{"compound": "monoclinic Fe₃PdPt₆", "space_group": "P2₁/m, #11", "method": "r²SCAN", "net magnetization [Bohr magnetons per atom]": 1.21}
{"compound": "rhombohedral Y₃MnFe₈", "space_group": "R3m, #160", "method": "r²SCAN", "PDOS(EF) of yttrium 4d orbitals per eV per atom of Y": 0.71, "PDOS(EF) of manganese 3d orbitals per eV per atom of Mn": 1.08, "PDOS(EF) of iron 3d orbitals per eV per atom of Fe": 0.89}
{"compound": "rhombohedral TlY₃O₆", "space_group": "R3̄, #148", "method": "r²SCAN", "ΔE(VB1–VB2) [eV]": 0.00}
{"compound": "tetragonal La₂Sc₄Ge₃O₂", "space_group": "I4/mmm, #139", "method": "r²SCAN", "free-carrier plasma frequency [eV]": 1.94, "rms band velocity at the Fermi level [×10⁵ m/s]": 3.14, "ρλ [×10⁻¹⁶ Ω m²]": 43.2, "lowest plasma frequency ωp [eV]": 1.28, "largest intraband plasma frequency [eV]": 2.20, "resistivity scaling figure of merit ρλ for the best axis [×10⁻¹⁶ Ω m²]": 34.8}